formula  symmetry  system  functional  E_form [eV atom⁻¹]  measured
ZrRhZn2  Fm-3m, no. 225  -  DFT-r2SCAN  -0.47  -
Cs2NaRuCl6  P-3m1, no. 164  -  DFT-r2SCAN  -1.70  -
V3Sb2  C2/m, no. 12  non-spin-polarized  DFT-r2SCAN  -0.22  -
CsLi4GaO4  C2221, no. 20  -  DFT-PBE  -1.78  -
Mn4PtGa3  P4/mmm  -  DFT-r2SCAN  -0.40  -
clinoenstatite-type MgGeO3  -  -  DFT-PBE  -2.12  MgGeO3 (phase not stated): formation enthalpy -1208.3 kJ/mol (298 K)
ThBC  Cmcm, no. 63  non-spin-polarized  DFT-r2SCAN  -0.53  -
Rb2AgVSe4  Fddd  -  r²SCAN+rVV10  -0.98  -
Ni2F5  C2/c  -  r²SCAN+U  -1.98  -
ScIr3B2  P6/mmm, no. 191  -  DFT-r2SCAN  -0.69  -
TlInBr2  Amm2, no. 38  -  DFT-r2SCAN  -0.87  -
PdSnF6  I4/m  -  DFT-r2SCAN  -2.20  -
Rb2MgSbI  P4/nmm  no spin  optB86b-vdW  -0.97  -
AuGa2O4H  R-3m, no. 166  -  DFT-r2SCAN  -1.51  -
Rh3Ge  Pm-3m, no. 221  -  DFT-PBE  -0.20  -
Bi2TeS2  C2/m, no. 12  -  r²SCAN+D4  -0.32  -
NiPCl7  P63, no. 173  -  DFT-r2SCAN  -0.84  -
Cd3Zn  R-3m  -  DFT-r2SCAN  0.08  -
Zr3N4  I4/mmm  -  DFT-PBE  -1.34  -
RbScTiO4  I-4  -  DFT-r2SCAN  -3.12  -
CoAu2Ga6  I4/mmm  -  DFT-r2SCAN  -0.18  -
Ti5PdSb2  I4/mcm  -  DFT-PBE  -0.49  -
KRh2P2  I4/mmm, no. 139  -  DFT (LDA)  -0.79  -
Ru2AsP3  Pm  -  DFT-r2SCAN  -0.62  -
Ir2HfGe  P63/mmc, no. 194  -  DFT-PBE  -0.66  -
Li7Mn2AgBi4  Cm, no. 8  -  r²SCAN+rVV10  -0.38  -
Cs2TlSrBr5  P21, no. 4  -  DFT-r2SCAN  -1.90  -
KNa2Ni3O6  C2/m, no. 12  -  r²SCAN+U  -1.31  -
SnBr2  I41/amd, no. 141  -  r²SCAN+rVV10  -0.76  SnBr2 (Pnma): formation enthalpy -61.4 kcal/mol (298 K)
HoAl4  Imma, no. 74  -  DFT-PBE  -0.33  -
α-B2O3  P3121  -  r²SCAN+rVV10  -2.58  formation enthalpy -1273.5 kJ/mol, or -2.6398 eV/atom (hexagonal, 298 K)
Zr3Zn  Pm-3m, no. 221  -  DFT (LDA)  -0.16  -